DFT results

## RhAsTe(001) surface (space group P2_13, no. 198), 12.3 Å film
DFT (PBEsol) results
ionization potential: 4.8 eV

## WMoNb2Se8 (space group Pm, no. 6)
LAK results
remark: doubtful: it includes the strain energy of another functional's geometry
enthalpy of formation: -0.7 eV/atom

## AlCo2Zr2(010) surface (space group Immm, no. 71), 13.0 Å film
HISS results
average DOS within approximately ±0.2 eV of the Fermi level: 0.444 states/eV per atom

## UBi2 (space group P4/nmm), (100) surface, 11.0 Å film
PBEsol+SOC results
remark: not the ground state; doubtful: the cells may differ in a second way, such as a distortion that only some of them made, so their differences needn't come from the stated change
specific surface energy: 0.9 J/m²